Relaxed structures from a DFT study of interstitial Co at the perfect screw dislocation in Si (Fd-3m)

They can include metastable forms and reference structures, such as a clean host or a free molecule. Learned potentials proposed many of the starting structures, and made any amorphous part.

The defect in the dipole's cell (CoSi576, charge +1, net moment 2 μB), relaxed in r2SCAN:
577
Lattice="20.3435 -18.8596 1.9249 19.8426 18.8596 -1.9245 0 0 15.3992" pbc="T T T"
Si 28.891 9.813 -0.955
Si 13.284 8.963 -0.689
Si 26.657 9.074 -0.733
Si 13.279 6.608 -0.625
Si 24.414 13.009 -0.573
Si 17.763 5.875 -0.46
Si 24.438 5.927 -0.53
Si 19.974 9.04 -0.491
Si 15.503 9.769 -0.55
Si 22.195 9.844 -0.533
Si 15.503 12.129 -0.52
Si 22.191 12.202 -0.483
Si 19.981 6.683 -0.448
Si 17.724 12.921 -0.445
Si 17.791 3.521 -0.32
Si 17.729 15.277 -0.346
Si 19.93 16.109 -0.293
Si 13.57 -0.453 0.048
Si 15.735 0.364 -0.029
Si 39.063 0.39 0.009
Si 19.853 18.46 -0.046
Si 5.598 0.442 0.08
Si 28.78 0.534 0.286
Si 24.64 -3.505 0.394
Si 13.504 -2.812 0.359
Si 5.488 2.787 0.357
Si 34.524 3.471 0.386
Si 26.859 -2.694 0.535
Si 32.305 2.649 0.511
Si 11.319 -3.703 0.643
Si 7.72 3.51 0.607
Si 11.307 -6.022 0.717
Si 7.711 5.885 0.702
Si 29.142 -6.671 0.838
Si 30.015 6.668 0.847
Si 30.023 9.027 0.921
Si 9.056 -6.688 1.043
Si 9.926 6.652 1.05
Si 9.925 9.017 0.97
Si 31.357 -5.904 1.184
Si 27.749 3.686 1.246
Si 27.763 6.005 1.171
Si 12.162 9.758 1.192
Si 25.547 9.848 1.241
Si 31.35 -3.53 1.283
Si 12.204 2.677 1.349
Si 14.409 5.844 1.347
Si 25.547 12.213 1.301
Si 6.765 -2.665 1.379
Si 16.632 6.642 1.44
Si 23.323 6.707 1.406
Si 16.627 8.998 1.39
Si 23.319 9.064 1.374
Si 18.846 9.804 1.435
Si 14.384 12.902 1.401
Si 4.546 -3.488 1.501
Si 33.58 -2.794 1.533
Si 25.564 2.795 1.53
Si 14.425 3.485 1.493
Si 21.104 5.903 1.483
Si 18.841 12.161 1.476
Si 21.059 12.967 1.467
Si 10.286 -0.55 1.602
Si 18.915 2.736 1.639
Si 21.126 3.547 1.616
Si 21.03 15.32 1.608
Si 33.466 -0.456 1.801
Si 25.498 0.436 1.84
Si 23.333 -0.381 1.918
Si 2.2 0.419 1.907
Si 12.405 0.353 1.882
Si 18.988 0.385 1.904
Si 35.686 0.36 1.897
Si 16.781 -0.431 1.954
Si 6.678 -0.34 2.026
Si 19.161 -16.119 2.177
Si 21.372 -15.303 2.2
Si 21.277 -3.539 2.208
Si 16.832 -2.784 2.185
Si 21.349 -12.949 2.331
Si 19.088 -6.7 2.337
Si 21.306 -5.893 2.348
Si 14.62 -3.589 2.289
Si 23.487 -2.723 2.254
Si 35.658 2.704 2.26
Si 4.364 3.576 2.283
Si 16.882 -12.22 2.371
Si 23.567 -12.147 2.407
Si 16.875 -9.861 2.422
Si 23.565 -9.789 2.439
Si 19.097 -9.056 2.38
Si 14.632 -5.944 2.419
Si 14.659 -13.025 2.462
Si 25.787 -6.628 2.513
Si 10.155 -2.774 2.51
Si 12.414 -9.091 2.621
Si 25.785 -8.983 2.577
Si 12.417 -6.742 2.629
Si 28.027 -3.496 2.578
Si 31.152 3.475 2.557
Si 28.024 -5.864 2.7
Si 8.814 2.868 2.654
Si 31.153 5.843 2.696
Si 28.8 0.562 2.807
Si 8.711 0.562 2.93
Si 28.893 9.827 2.9
Si 7.936 -5.868 3.035
Si 11.058 5.849 3.043
Si 32.508 -6.749 3.106
Si 28.903 2.866 3.085
Si 26.663 9.073 3.145
Si 7.948 -3.499 3.154
Si 30.232 -2.768 3.217
Si 11.062 3.482 3.183
Si 13.282 6.632 3.231
Si 26.661 6.716 3.157
Si 13.275 8.994 3.168
Si 24.438 5.932 3.329
Si 15.503 9.768 3.3
Si 22.193 9.836 3.314
Si 15.496 12.122 3.331
Si 24.411 12.998 3.265
Si 34.715 -3.598 3.445
Si 17.757 5.868 3.388
Si 19.976 6.675 3.397
Si 19.972 9.031 3.356
Si 22.19 12.193 3.364
Si 17.707 12.931 3.405
Si 36.946 -2.801 3.513
Si 3.397 -2.718 3.485
Si 15.564 2.697 3.474
Si 17.78 3.511 3.526
Si 24.454 3.578 3.454
Si 17.7 15.29 3.547
Si 22.244 2.768 3.563
Si 19.908 16.119 3.566
Si 26.767 -0.34 3.712
Si 3.245 -0.377 3.82
Si 36.878 -0.416 3.769
Si 32.497 0.348 3.848
Si 15.606 0.355 3.829
Si 22.29 0.418 3.831
Si 39.094 0.384 3.843
Si 19.844 18.463 3.833
Si 13.38 -0.46 3.93
Si 20.101 -0.402 3.858
Si 5.41 0.437 3.898
Si 22.498 -16.091 4.098
Si 18.033 -15.344 4.135
Si 17.951 -3.569 4.125
Si 20.162 -2.754 4.104
Si 30.376 -0.55 4.136
Si 24.633 -3.487 4.242
Si 13.491 -2.804 4.207
Si 5.474 2.796 4.209
Si 34.512 3.491 4.24
Si 18.008 -12.987 4.275
Si 24.688 -12.93 4.334
Si 20.228 -12.179 4.265
Si 20.221 -9.821 4.307
Si 22.443 -9.017 4.349
Si 15.755 -6.726 4.331
Si 22.437 -6.658 4.298
Si 17.973 -5.924 4.256
Si 13.538 -12.242 4.432
Si 15.757 -9.083 4.363
Si 24.659 -5.849 4.394
Si 26.851 -2.665 4.36
Si 32.296 2.674 4.395
Si 26.911 -12.15 4.506
Si 13.539 -9.888 4.499
Si 26.909 -9.795 4.518
Si 11.259 -3.527 4.457
Si 7.66 3.686 4.494
Si 11.267 -5.901 4.553
Si 7.67 6.005 4.568
Si 29.14 -6.688 4.692
Si 30.019 6.65 4.687
Si 29.139 -9.046 4.765
Si 9.928 9.026 4.822
Si 30.02 9.014 4.764
Si 9.052 -6.669 4.902
Si 9.923 6.667 4.895
Si 31.397 -6.036 5.02
Si 27.803 5.885 5.034
Si 31.364 -3.719 5.087
Si 27.809 3.511 5.131
Si 12.159 9.774 5.07
Si 25.532 9.872 5.088
Si 6.775 -2.697 5.198
Si 12.214 2.648 5.227
Si 14.408 5.831 5.194
Si 16.627 8.997 5.241
Si 23.314 9.066 5.225
Si 25.533 12.225 5.155
Si 14.385 12.904 5.247
Si 4.554 -3.505 5.338
Si 14.433 3.468 5.346
Si 21.096 5.907 5.332
Si 16.631 6.638 5.291
Si 23.314 6.709 5.257
Si 18.849 9.803 5.279
Si 18.845 12.162 5.318
Si 21.065 12.97 5.311
Si 33.546 -2.829 5.39
Si 25.578 2.787 5.381
Si 21.041 15.325 5.449
Co 35.827 -2.025 5.532
Si 8.692 0.531 5.451
Si 18.906 2.737 5.484
Si 21.117 3.552 5.463
Si 33.654 -0.452 5.696
Si 6.573 -0.373 5.731
Si 18.967 0.385 5.73
Si 25.688 0.443 5.658
Si 16.778 -0.435 5.757
Si 23.462 -0.373 5.759
Si 2.207 0.419 5.805
Si 35.831 0.412 5.762
Si 12.302 0.323 5.876
Si 19.168 -16.123 6.02
Si 21.381 -15.313 6.045
Si 16.825 -2.785 6.025
Si 14.614 -3.595 6.134
Si 21.288 -3.529 6.062
Si 23.504 -2.715 6.114
Si 35.673 2.749 6.108
Si 4.361 3.576 6.139
Si 21.354 -12.957 6.179
Si 16.883 -12.211 6.223
Si 19.1 -9.05 6.232
Si 19.093 -6.693 6.191
Si 21.313 -5.886 6.2
Si 14.66 -13.01 6.322
Si 23.574 -12.154 6.256
Si 16.878 -9.853 6.274
Si 23.565 -9.797 6.288
Si 14.631 -5.949 6.259
Si 12.407 -9.09 6.443
Si 25.792 -9.015 6.42
Si 12.408 -6.732 6.431
Si 25.784 -6.652 6.357
Si 28.005 -3.5 6.404
Si 8.822 2.754 6.361
Si 31.12 3.481 6.436
Si 28.01 -5.867 6.546
Si 10.165 -2.883 6.503
Si 31.135 5.851 6.554
Si 30.359 -0.574 6.656
Si 28.891 9.814 6.743
Si 10.268 -0.578 6.78
Si 7.919 -5.863 6.894
Si 30.252 -2.879 6.944
Si 11.041 5.845 6.886
Si 32.501 -6.729 7.01
Si 7.918 -3.498 7.033
Si 11.03 3.477 7.005
Si 26.652 6.725 6.959
Si 13.283 8.963 7.012
Si 26.657 9.074 6.967
Si 28.912 2.758 7.078
Si 13.279 6.608 7.075
Si 15.501 9.77 7.148
Si 24.413 13.008 7.125
Si 17.763 5.876 7.24
Si 24.438 5.927 7.169
Si 19.974 9.04 7.208
Si 22.195 9.844 7.166
Si 15.5 12.129 7.183
Si 22.19 12.202 7.217
Si 34.693 -3.599 7.319
Si 3.416 -2.72 7.323
Si 15.58 2.706 7.333
Si 24.449 3.572 7.299
Si 19.98 6.683 7.25
Si 17.723 12.914 7.258
Si 22.237 2.767 7.403
Si 17.791 3.522 7.38
Si 17.727 15.264 7.436
Si 19.926 16.108 7.411
Si 36.946 -2.808 7.473
Si 32.392 0.321 7.577
Si 22.287 0.415 7.634
Si 13.57 -0.453 7.748
Si 3.376 -0.377 7.68
Si 20.08 -0.402 7.684
Si 26.665 -0.371 7.705
Si 36.874 -0.433 7.685
Si 15.734 0.364 7.671
Si 39.069 0.386 7.702
Si 19.85 18.458 7.656
Si 5.6 0.442 7.78
Si 20.154 -2.753 7.949
Si 22.492 -16.088 7.96
Si 18.053 -15.332 7.981
Si 17.942 -3.564 7.972
Si 28.784 0.536 7.987
Si 18.014 -12.978 8.122
Si 20.234 -12.177 8.111
Si 22.437 -6.662 8.148
Si 17.966 -5.92 8.105
Si 24.643 -3.504 8.095
Si 13.504 -2.812 8.058
Si 5.487 2.786 8.057
Si 34.519 3.482 8.098
Si 24.69 -12.929 8.194
Si 20.224 -9.821 8.155
Si 15.752 -9.081 8.214
Si 22.445 -9.019 8.197
Si 15.746 -6.724 8.182
Si 24.66 -5.862 8.241
Si 26.865 -2.694 8.239
Si 32.304 2.652 8.213
Si 13.523 -12.228 8.286
Si 13.524 -9.864 8.347
Si 11.319 -3.703 8.342
Si 7.719 3.509 8.307
Si 26.906 -12.129 8.404
Si 26.907 -9.778 8.396
Si 11.307 -6.021 8.417
Si 7.71 5.884 8.402
Si 29.142 -6.671 8.538
Si 30.014 6.67 8.545
Si 29.144 -9.035 8.618
Si 30.022 9.029 8.62
Si 9.056 -6.687 8.742
Si 9.925 6.651 8.749
Si 9.924 9.015 8.671
Si 31.358 -5.903 8.888
Si 27.749 3.687 8.946
Si 27.762 6.006 8.871
Si 12.16 9.758 8.892
Si 25.546 9.849 8.94
Si 31.351 -3.53 8.986
Si 12.204 2.677 9.049
Si 14.409 5.844 9.047
Si 25.546 12.213 9.001
Si 6.764 -2.665 9.077
Si 16.631 6.645 9.139
Si 23.323 6.708 9.105
Si 16.625 9.002 9.091
Si 23.319 9.064 9.073
Si 18.847 9.801 9.134
Si 14.377 12.909 9.096
Si 4.545 -3.488 9.2
Si 33.578 -2.791 9.246
Si 25.564 2.795 9.229
Si 14.425 3.486 9.192
Si 21.104 5.904 9.182
Si 18.843 12.155 9.181
Si 21.059 12.966 9.166
Si 10.286 -0.55 9.302
Si 18.915 2.736 9.338
Si 21.126 3.548 9.315
Si 21.034 15.319 9.31
Si 33.465 -0.453 9.524
Si 25.499 0.436 9.539
Si 23.334 -0.381 9.616
Si 2.199 0.418 9.604
Si 12.405 0.353 9.582
Si 18.988 0.386 9.604
Si 35.686 0.36 9.611
Si 16.781 -0.431 9.654
Si 6.677 -0.34 9.727
Si 19.158 -16.121 9.881
Si 21.371 -15.306 9.9
Si 21.278 -3.539 9.907
Si 16.831 -2.784 9.885
Si 21.347 -12.95 10.031
Si 19.088 -6.699 10.037
Si 21.307 -5.893 10.047
Si 14.619 -3.589 9.989
Si 23.489 -2.723 9.954
Si 35.658 2.706 9.964
Si 4.363 3.575 9.983
Si 16.883 -12.217 10.072
Si 23.567 -12.148 10.106
Si 16.876 -9.858 10.122
Si 23.565 -9.79 10.139
Si 19.098 -9.055 10.079
Si 14.632 -5.944 10.118
Si 14.658 -13.015 10.163
Si 25.789 -6.628 10.213
Si 10.155 -2.774 10.21
Si 12.413 -9.09 10.321
Si 25.785 -8.983 10.277
Si 12.417 -6.742 10.329
Si 28.039 -3.497 10.283
Si 31.151 3.483 10.259
Si 28.026 -5.864 10.402
Si 8.813 2.868 10.354
Si 31.151 5.848 10.395
Si 28.8 0.562 10.509
Si 8.711 0.561 10.631
Si 28.893 9.828 10.6
Si 7.936 -5.868 10.734
Si 11.058 5.849 10.743
Si 32.506 -6.751 10.81
Si 28.904 2.867 10.785
Si 26.663 9.073 10.845
Si 7.947 -3.499 10.853
Si 30.246 -2.772 10.931
Si 11.061 3.482 10.882
Si 13.283 6.633 10.931
Si 26.661 6.716 10.857
Si 13.276 8.996 10.867
Si 24.438 5.932 11.028
Si 15.503 9.779 11
Si 22.193 9.836 11.013
Si 15.497 12.135 11.032
Si 24.411 12.998 10.965
Si 17.756 5.87 11.088
Si 19.976 6.675 11.097
Si 19.972 9.031 11.056
Si 22.19 12.193 11.063
Si 17.715 12.937 11.108
Si 34.711 -3.596 11.155
Si 3.399 -2.718 11.183
Si 15.564 2.698 11.174
Si 17.779 3.513 11.225
Si 24.454 3.578 11.154
Si 17.699 15.293 11.246
Si 36.918 -2.782 11.267
Si 22.244 2.769 11.262
Si 19.908 16.11 11.265
Si 26.766 -0.341 11.411
Si 3.241 -0.378 11.52
Si 36.877 -0.428 11.48
Si 15.606 0.356 11.529
Si 22.29 0.418 11.53
Si 39.083 0.388 11.535
Si 19.834 18.459 11.53
Si 13.38 -0.46 11.63
Si 20.101 -0.402 11.557
Si 5.407 0.437 11.597
Si 32.49 0.361 11.567
Si 22.496 -16.093 11.8
Si 18.032 -15.343 11.839
Si 17.951 -3.569 11.824
Si 20.162 -2.753 11.803
Si 30.373 -0.549 11.838
Si 24.635 -3.487 11.941
Si 13.49 -2.804 11.907
Si 5.473 2.795 11.908
Si 18.008 -12.986 11.975
Si 24.688 -12.931 12.034
Si 20.228 -12.179 11.966
Si 20.221 -9.821 12.006
Si 22.443 -9.017 12.049
Si 15.755 -6.725 12.031
Si 22.437 -6.658 11.997
Si 17.973 -5.923 11.955
Si 34.517 3.489 11.951
Si 13.537 -12.239 12.135
Si 15.758 -9.082 12.063
Si 24.66 -5.849 12.093
Si 26.855 -2.665 12.06
Si 32.295 2.685 12.094
Si 26.911 -12.15 12.205
Si 13.539 -9.886 12.2
Si 26.91 -9.795 12.218
Si 11.258 -3.527 12.157
Si 7.659 3.685 12.193
Si 11.266 -5.901 12.253
Si 7.669 6.004 12.268
Si 29.145 -6.687 12.393
Si 30.018 6.652 12.387
Si 29.139 -9.045 12.465
Si 9.928 9.024 12.522
Si 30.02 9.015 12.463
Si 9.051 -6.668 12.601
Si 9.922 6.666 12.595
Si 31.397 -6.024 12.72
Si 27.803 5.885 12.734
Si 31.41 -3.705 12.796
Si 27.809 3.511 12.831
Si 12.157 9.774 12.769
Si 25.532 9.872 12.789
Si 6.776 -2.697 12.897
Si 12.214 2.648 12.927
Si 14.409 5.831 12.894
Si 16.626 9 12.939
Si 23.314 9.066 12.925
Si 25.532 12.225 12.855
Si 4.555 -3.505 13.037
Si 14.433 3.469 13.046
Si 21.096 5.907 13.032
Si 16.631 6.64 12.99
Si 23.314 6.709 12.957
Si 18.849 9.802 12.981
Si 18.848 12.159 13.017
Si 14.379 12.911 12.954
Si 21.067 12.97 13.012
Si 33.592 -2.812 13.084
Si 25.578 2.787 13.08
Si 21.048 15.326 13.146
Si 8.691 0.531 13.151
Si 18.906 2.737 13.183
Si 21.117 3.552 13.163
Si 33.663 -0.454 13.392
Si 6.572 -0.373 13.431
Si 18.968 0.385 13.429
Si 25.686 0.443 13.357
Si 16.778 -0.434 13.457
Si 23.462 -0.373 13.458
Si 2.198 0.417 13.505
Si 35.825 0.365 13.464
Si 12.301 0.323 13.576
Si 19.168 -16.122 13.724
Si 21.379 -15.312 13.746
Si 16.825 -2.785 13.725
Si 14.614 -3.594 13.833
Si 21.288 -3.529 13.761
Si 23.503 -2.715 13.812
Si 35.677 2.704 13.804
Si 4.36 3.575 13.839
Si 21.355 -12.956 13.879
Si 16.883 -12.211 13.924
Si 19.1 -9.05 13.932
Si 19.093 -6.693 13.89
Si 21.312 -5.886 13.899
Si 14.662 -13.013 14.022
Si 23.574 -12.154 13.956
Si 16.878 -9.853 13.974
Si 23.565 -9.797 13.988
Si 14.631 -5.949 13.959
Si 12.407 -9.09 14.143
Si 25.792 -9.015 14.12
Si 12.408 -6.732 14.13
Si 25.784 -6.653 14.056
Si 28.006 -3.502 14.105
Si 8.822 2.754 14.06
Si 31.12 3.485 14.136
Si 28.009 -5.868 14.244
Si 10.165 -2.883 14.203
Si 31.135 5.853 14.254
Si 30.354 -0.58 14.357
Si 10.267 -0.578 14.48
Si 7.919 -5.864 14.594
Si 30.254 -2.885 14.634
Si 11.042 5.845 14.585
Si 32.501 -6.731 14.706
Si 7.917 -3.498 14.733
Si 11.03 3.477 14.704
Si 26.652 6.725 14.659
Si 28.913 2.757 14.777
Si 34.707 -3.596 15.009
Si 3.421 -2.719 15.023
Si 15.581 2.706 15.033
Si 24.449 3.572 14.999
Si 36.914 -2.779 15.108
Si 22.237 2.767 15.102
Si 32.387 0.326 15.255
Si 22.287 0.414 15.333
Si 3.373 -0.376 15.378
Si 20.08 -0.402 15.383
Si 26.662 -0.37 15.405
Si 36.875 -0.431 15.377
Si 20.154 -2.753 15.648
Si 22.491 -16.09 15.66
Si 18.043 -15.336 15.682
Si 17.942 -3.564 15.671
Si 18.015 -12.983 15.822
Si 20.233 -12.178 15.811
Si 22.436 -6.663 15.847
Si 17.966 -5.921 15.804
Si 24.69 -12.929 15.893
Si 20.223 -9.822 15.854
Si 15.752 -9.082 15.914
Si 22.444 -9.019 15.897
Si 15.746 -6.724 15.882
Si 24.658 -5.863 15.94
Si 13.525 -12.231 15.987
Si 13.525 -9.866 16.047
Si 26.905 -12.129 16.103
Si 26.907 -9.778 16.095
Si 29.143 -9.035 16.317
